Task: estimate the r²SCAN result for Zr₂ZnN (Cmcm, no. 63).
Answer: mean atomic volume 15.6 Å3/atom

Q: What does HSE06 give for RbLi₂InCl₆ (R3̄, no. 148)?
A: The mean atomic volume is 28.3 Å3/atom.

Task: estimate the GGA-PBEsol result for Al₂SiTe (I4̄2d, no. 122).
Answer: mean atomic volume 26.2 Å3/atom

Task: estimate the PET-OMAD-S (machine-learned potential) result for BaCaCdAsBi (Cmc2₁, no. 36).
Answer: mean atomic volume 30.6 Å3/atom

Task: estimate the r²SCAN result for Ge₂Sn₂SeTe₃ (P4mm, no. 99).
Answer: mean atomic volume 28.8 Å3/atom

Q: What does r2SCAN+rVV10 give for Ti₄TaRu₃Cu₂ (R3m, no. 160)?
A: The mean atomic volume is 14.5 Å3/atom.

Q: What does r²SCAN give for BaSrCuSb (F4̄3m, no. 216)?
A: The mean atomic volume is 32.7 Å3/atom.

Task: estimate the r2SCAN+rVV10 result for MnCr₂O₈ (P3̄, no. 147).
Answer: mean atomic volume 12.9 Å3/atom